DFT results

According to HSE06 on r²SCAN geometries, an O atom (neighbours Ga at 1.92 Å (which has 4 O), Zn at 1.98 Å (4 O), Zn at 2.04 Å (4 O), In at 2.24 Å (4 O); 3.11 Å from the defect) at an O vacancy (charge +1; the missing O was bonded to 1 In, 1 Ga and 1 Zn; nearest metals In at 2.3 Å, Zn at 2.6 Å, Zn at 2.8 Å, Ga at 2.9 Å and In at 3.1 Å) in InGaZnO₄ (amorphous, low density, 5.24 g/cm³) (remark: not checked against measurements; a learned potential made the glass; it may ionize in a larger cell; this form is never the stable one in HSE06) has a contact hyperfine parameter for O-17 of -138 MHz, a ¹⁷O hyperfine coupling Axx (smallest-magnitude principal value) of -127 MHz, a ¹⁷O hyperfine tensor eigenvalue of second-largest magnitude of -127 MHz and a largest-magnitude ¹⁷O A-tensor principal component of -159 MHz.